Computed values

| Crystal | System | Method | Remark | Result |
|---|---|---|---|---|
| loss of one H atom from adsorbed CH3C(O)NCH to the Ru(10-15) surface, leaving CH3C(O)NC* and H* | - | harmonic transition-state theory on RPBE//rev-vdW-DF2 | - | log10 of the forward rate constant in s⁻¹ (200 °C) 9.8; log10 of the forward rate constant in s⁻¹ (300 °C) 10.5; log10 of the forward rate constant in s⁻¹ (400 °C) 10.9; log10 of the backward rate constant in s⁻¹ (300 °C, per site at unit coverages) 6.7 |
| the reaction chd* → cyclo[CH2CHCHCHCHCH]* + H* on Mo(111) | chd: 1,3-cyclohexadiene | harmonic transition-state theory on optB88-vdW//rev-vdW-DF2 | the same calculation in rev-vdW-DF2 missed its lab check on barriers | log10 of the forward rate constant in s⁻¹ (200 °C) 10.8; log10 of the forward rate constant in s⁻¹ (300 °C) 11.2; log10 of the forward rate constant in s⁻¹ (400 °C) 11.5; log10 of the backward rate constant in s⁻¹ (300 °C, per site at unit coverages) 7.8; log10 of the reaction probability per collision from the gas (300 °C) 0.0 |
| the reaction Ir(CH2CHCH2)2(CH2CHCH)* → Ir(CH2CHCH2)2* + CH2CHCH* on Al/Ir-terminated IrAl(110) | - | harmonic transition-state theory on r2SCAN+rVV10//rev-vdW-DF2 | the same calculation in rev-vdW-DF2 missed its lab check on barriers | log10 of the forward rate constant in s⁻¹ (200 °C) 6.7; log10 of the forward rate constant in s⁻¹ (300 °C) 7.9; log10 of the forward rate constant in s⁻¹ (400 °C) 8.7 |
| elementary step SiH2I2* + * → SiH2I* + I* on Mo3Si(110) with Si termination | - | harmonic transition-state theory on optB88-vdW//rev-vdW-DF2 | the same calculation in rev-vdW-DF2 missed its lab check on barriers; it probably has a faster way to split | log10 of the forward rate constant in s⁻¹ (200 °C) 10.9; log10 of the forward rate constant in s⁻¹ (300 °C) 11.2; log10 of the forward rate constant in s⁻¹ (400 °C) 11.4; log10 of the backward rate constant in s⁻¹ (300 °C, per site at unit coverages) 7.5; log10 of the reaction probability per collision from the gas (300 °C) 0.0 |
| conversion of surface-bound cyclo[CH(O)CH2CH2CHCHCH2CH2CH] to cyclo[CCH2CH2CHCH(O)CH2CH2CH] by O adatoms, with OH* as co-product, on Ir(211) | - | harmonic transition-state theory on r2SCAN+rVV10//rev-vdW-DF2 | the same calculation in rev-vdW-DF2 missed its lab check on barriers; a lower path, on which other bonds change too, may exist | log10 of the forward rate constant in s⁻¹ (200 °C, per site at unit coverages) -5.0; log10 of the forward rate constant in s⁻¹ (300 °C, per site at unit coverages) -1.7; log10 of the forward rate constant in s⁻¹ (400 °C, per site at unit coverages) 0.7; log10 of the backward rate constant in s⁻¹ (300 °C, per site at unit coverages) -6.2 |
| detachment of CH3N(CH3)CH2CHN(CH3)CH3 from the Co adatom of Co(CH3N(CH3)CH2CHN(CH3)CH3)* on Co(0001), with CH3N(CH3)CH2CHN(CH3)CH3 remaining on the surface | - | harmonic transition-state theory on RPBE//rev-vdW-DF2 | - | log10 of the forward rate constant in s⁻¹ (200 °C) 3.6; log10 of the forward rate constant in s⁻¹ (300 °C) 5.2; log10 of the forward rate constant in s⁻¹ (400 °C) 6.4; log10 of the backward rate constant in s⁻¹ (300 °C, per site at unit coverages) 8.3 |
| surface decomposition of W(CH3)2* to W(CH2)(CH3)* + H* on the Si termination of tetragonal-phase WSi2(112) | - | harmonic transition-state theory on RPBE//rev-vdW-DF2 | the barrier may be too low, as DFT didn't follow the whole path | log10 of the forward rate constant in s⁻¹ (200 °C) 6.9; log10 of the forward rate constant in s⁻¹ (300 °C) 8.0; log10 of the forward rate constant in s⁻¹ (400 °C) 8.8; log10 of the backward rate constant in s⁻¹ (300 °C, per site at unit coverages) 4.0 |
| CO2(ads) → CO(ads) + O(ads) on tetragonal MoSi2(110) (Mo/Si termination) | - | harmonic transition-state theory on optB88-vdW//rev-vdW-DF2 | the same calculation in rev-vdW-DF2 missed its lab check on barriers | log10 of the forward rate constant in s⁻¹ (200 °C) 11.3; log10 of the forward rate constant in s⁻¹ (300 °C) 11.7; log10 of the forward rate constant in s⁻¹ (400 °C) 12.0; log10 of the backward rate constant in s⁻¹ (300 °C, per site at unit coverages) -2.1; log10 of the reaction probability per collision from the gas (300 °C) 0.0 |
| reaction Ni(acac)2* → Ni(acac)* + acac* on Al/Ni-terminated NiAl(110) precovered with 12.2 Al per nm² | 1.64 nm² cell, acac: acetylacetonate | harmonic transition-state theory on optB88-vdW//rev-vdW-DF2 | the same calculation in rev-vdW-DF2 missed its lab check on clean surfaces' barriers; an adsorbed state may be short-lived; the barrier may be far too high, as the path may not begin at the reactant's lowest pose; the saddle has no imaginary mode on a rigid slab; the saddle is mainly another motion than the bond's breaking; may be too fast, as any rise to the separated fragments isn't counted | log10 of the forward rate constant in s⁻¹ (200 °C) 9.2; log10 of the forward rate constant in s⁻¹ (300 °C) 10.1; log10 of the forward rate constant in s⁻¹ (400 °C) 10.8 |
| reaction (MeCp)* + O* → cyclo[C(CH2)CHCHCHCH]* + OH* on Rh(211) | - | harmonic transition-state theory on r2SCAN+rVV10//rev-vdW-DF2 | the same calculation in rev-vdW-DF2 missed its lab check on barriers; the slab's lower magnetic state isn't used | log10 of the forward rate constant in s⁻¹ (200 °C, per site at unit coverages) 2.9; log10 of the forward rate constant in s⁻¹ (300 °C, per site at unit coverages) 4.6; log10 of the forward rate constant in s⁻¹ (400 °C, per site at unit coverages) 5.8; log10 of the backward rate constant in s⁻¹ (300 °C, per site at unit coverages) -0.2 |
| the reaction AlClF* → AlCl* + F* on Al-terminated Al3Ta(110) | - | harmonic transition-state theory on RPBE//rev-vdW-DF2 | - | log10 of the forward rate constant in s⁻¹ (200 °C) 6.3; log10 of the forward rate constant in s⁻¹ (300 °C) 7.5; log10 of the forward rate constant in s⁻¹ (400 °C) 8.3; log10 of the backward rate constant in s⁻¹ (300 °C, per site at unit coverages) 12.9 |
| elementary step CH2CHCC* → CHCHCC* + H* on β-Mo2N(001) (Mo/N termination) | - | harmonic transition-state theory on r2SCAN+rVV10//rev-vdW-DF2 | the same calculation in rev-vdW-DF2 missed its lab check on barriers; the program warned about an electronic state | log10 of the forward rate constant in s⁻¹ (200 °C) 8.1; log10 of the forward rate constant in s⁻¹ (300 °C) 8.9; log10 of the forward rate constant in s⁻¹ (400 °C) 9.6 |